Calculated properties

ZnBeSi2N4 (Pc) / r²SCAN / bulk modulus: 221 GPa